Si(111) fully capped with H on top Si sites, 5.2 nm⁻² of which have been exchanged for Cl, one impact of a neutral 50 eV Ar atom, projectile launched perpendicular to the surface, aimed to miss chlorine at height 2.0 Å by 1.16 Å and silicon at depth 0.1 Å by 1.16 Å, 0 K substrate, negative depths lie above the highest host atom by r²SCAN molecular dynamics (remark: one trajectory, not a mean) => PE gain (t = 484.4 fs) 26.25 eV, PE gain (t = 525.1 fs) 25.39 eV
MgO(100) surface without adsorbates, one impact of a neutral 5 eV H atom, incident along the normal, aimed at a point 0.1 Å from the highest Mg atom, on a line that passes 0.10 Å from Mg at the top and 0.09 Å from O 2.1 Å below the top, slab at 0 K, depths below the host's highest atom, negative above it by r²SCAN molecular dynamics (remark: one trajectory, not a mean) => PE gain (t = 0.3 fs) -0.04 eV, PE gain (t = 2.3 fs) -0.09 eV, PE gain (t = 4.3 fs) -0.13 eV, PE gain (t = 6.4 fs) 0.87 eV, PE gain (t = 8.7 fs) 4.78 eV, PE gain (t = 10.3 fs) 1.67 eV
Mo(110), with half a layer of O in threefold hollows (2×1), one impact of a neutral 50 eV Ar atom, incident along the normal, on a line that passes 0.72 Å from O 1.1 Å above the top and 0.97 Å from Mo 0.1 Å below the top, slab at 0 K, depths below the host's highest atom, negative above it by r²SCAN molecular dynamics (remark: one trajectory, not a mean) => PE gain (t = 0.8 fs) -0.02 eV, PE gain (t = 5 fs) 0.13 eV, PE gain (t = 9.2 fs) 1.65 eV, PE gain (t = 13.6 fs) 8.17 eV, PE gain (t = 18.5 fs) 15.70 eV, PE gain (t = 26 fs) 32.42 eV
non-crystalline InGaZnO$_4$ with OH, rearranged, then with added HF at an areal density of 3.4 nm⁻², recoil ejection of ZnF from the surface, ZnF (bridging ligands included) given a 8.927 eV kick normal to and out of the surface, 3 Zn-O and 1 F-Zn bonds to the surface, Zn lying 1.29 Å below the top atom, 1.16 nm² lateral cell, 0 K, one MD run by r²SCAN molecular dynamics (remark: may be off, as the trajectory didn't conserve energy well; a learned potential made the glass) => PE gain (t = 11.8 fs) 0.60 eV, PE gain (t = 23.8 fs) 1.29 eV, PE gain (t = 35.8 fs) 2.19 eV, PE gain (t = 50.8 fs) 3.54 eV, PE gain (t = 67.3 fs) 4.50 eV, PE gain (t = 88.3 fs) 4.98 eV
rearranged form of amorphous Al2O3 with OH, recoil ejection of Al(OH) from the surface, kick along the outward normal to the group Al(OH) as a whole, which has 3 Al-O bonds to the surface and whose Al lies 1.63 Å below the highest atom, 1.11 nm² cell at 0 K, one trajectory after a recoil of 17.14 eV by r²SCAN molecular dynamics (remark: a learned potential made the glass) => PE gain (t = 83.8 fs) 11.77 eV
fluorinated monoclinic HfO2(001), with 7.6 bridging F per nm², then modified (O replaced by 2 F: 0.9 per nm²), recoil ejection of HfF from the surface, kick along the outward normal to the group HfF as a whole with ligands that it shared with its neighbours, which has 5 Hf-O, 1 Hf-F and 1 F-Hf bonds to the surface and whose Hf lies 2.23 Å below the highest atom, 1.06 nm² cell at 0 K, one trajectory after a recoil of 27.05 eV by r²SCAN molecular dynamics => PE gain (t = 87.99 fs) 10.95 eV, PE gain (t = 104.06 fs) 12.16 eV, PE gain (t = 124.35 fs) 13.69 eV, PE gain (t = 146.35 fs) 14.90 eV, PE gain (t = 167.07 fs) 14.73 eV, PE gain (t = 191.78 fs) 14.18 eV
reconstructed β-Si$_3$N$_4$(0001) without any termination, one impact of a neutral 50 eV Ar atom, incidence ⊥ surface, N 1.78 Å off the incident axis at depth 0.8 Å, Si 0.46 Å off it at depth 1.9 Å, slab T = 0 K, depth from the top host atom (+ below, − above) by r²SCAN molecular dynamics (remark: one trajectory, not a mean) => PE gain (t = 26.7 fs) 23.35 eV, PE gain (t = 40.5 fs) 27.52 eV, PE gain (t = 87.9 fs) 30.11 eV, PE gain (t = 126 fs) 21.52 eV, PE gain (t = 142.7 fs) 20.44 eV, PE gain (t = 176.4 fs) 18.30 eV
(0001) surface of α-quartz SiO$_2$ with 9.7 geminal silanols per nm², after 9.7 OH/nm² have been substituted by Cl, one impact of a neutral 50 eV Ar atom, projectile launched perpendicular to the surface, aimed to miss chlorine at height 0.7 Å by 1.93 Å and oxygen at depth 1.4 Å by 0.54 Å, 0 K substrate, negative depths lie above the highest host atom by r²SCAN molecular dynamics (remark: one trajectory, not a mean) => PE gain (t = 0.8 fs) -0.02 eV, PE gain (t = 5 fs) 0.03 eV, PE gain (t = 9.2 fs) 0.43 eV, PE gain (t = 13.4 fs) 1.83 eV, PE gain (t = 17.6 fs) 4.08 eV, PE gain (t = 22 fs) 6.15 eV